Computed values

NbWMo₅ (space group Fmm2, no. 42), -0.8% uniaxial strain parallel to [001] by PBEsol → lattice parameter a 3.151 Å, unit cell dimension b 4.471 Å, length of lattice vector c 30.97 Å, mass density 11.52 g/cc, ⟨d_NN⟩ 2.697 Å, shortest W–X distance (X in the first shell) 2.697 Å
AuFeTe2 (space group Cm), +3% uniaxial strain along [100] by PBEsol → lattice parameter a 7.498 Å, unit cell dimension b 4.233 Å, length of lattice vector c 7.232 Å, mass density 7.805 g/cc, ⟨d_NN⟩ 2.541 Å, shortest Fe–X distance (X in the first shell) 2.475 Å